DFT results

Interstitial K in InAlP2 in P-4m2 was studied in DD-RSH-CAM, where its minimum K–Al interatomic distance in charge state +1 equals 2.72 Å.